First-principles data

Task: estimate the r2SCAN+rVV10 result for C18H18N4O4 (space group No. 2).
Answer: energy separation between the two highest valence bands 0.14 eV

Task: estimate the r2SCAN+rVV10 result for PbSr3S4 (space group No. 47).
Answer: energy separation between the two highest valence bands 0.97 eV

Q: What does r²SCAN give for Ac3PrRb4O8 (space group No. 166)?
A: The energy separation between the two highest valence bands is 0.00 eV.

Q: What does r²SCAN give for TaSnBiO6 (space group No. 163)?
A: The energy separation between the two highest valence bands is 1.14 eV.

Task: estimate the r2SCAN+rVV10 result for CsHIF (space group No. 8).
Answer: energy separation between the two highest valence bands 0.04 eV

Q: What does r²SCAN give for ZnSrOTe (space group No. 19)?
A: The energy separation between the two highest valence bands is 0.07 eV.

Q: What does r2SCAN+rVV10 give for YLa3Tl4S8 (space group No. 166)?
A: The energy separation between the two highest valence bands is 0.38 eV.

Q: What does r2SCAN+rVV10 give for C14H10Br2N2 (space group No. 14)?
A: The energy separation between the two highest valence bands is 0.00 eV.

Task: estimate the r2SCAN+rVV10 result for Pb2TlNaCl6 (space group No. 146).
Answer: energy separation between the two highest valence bands 0.40 eV

Task: estimate the r²SCAN result for CaZrS3 (space group Pnma).
Answer: energy separation between the two highest valence bands 0.00 eV

Q: What does r2SCAN+rVV10 give for SbI3Cl8 (space group No. 2)?
A: The energy separation between the two highest valence bands is 0.26 eV.

Q: What does r²SCAN give for NbLa2O5 (space group No. 87)?
A: The energy separation between the two highest valence bands is 0.71 eV.